First-principles data

[DFT-PBE] Ru7Co (space group Pmmm), +1.6% biaxial strain in the (001) plane: lattice parameter a = 2.726 Å, unit-cell parameter b = 3.828 Å, c = 10.57 Å, calculated density = 11.54 g/cm3, average nearest-neighbor distance ⟨dNN⟩ = 2.603 Å, shortest Co–neighbor distance in the first coordination shell = 2.579 Å
[PBE+SOC] K2HgSnCl6 (space group P4/mmm): density of states within about 0.2 eV of the Fermi energy = 0.064 states/eV per atom
[HSE06@PBE] wurtzite beryllium oxide, [0001] axis strained uniaxially by -3%: computed bandgap energy = 9.57 eV [measured: unstrained BeO (P63mc): band gap 10.6 eV]
[DFT-PBE] trigonal CuGaSSe (space group #156), +0.5% (11-20) biaxial strain: density of states within about 0.2 eV of the Fermi energy = 0.265 states/eV per atom, average Fermi velocity = 2.365 10⁵ m/s, strain energy = 0.310 meV per atom, half-trace of the in-plane stress tensor (compression negative) = 0.485 GPa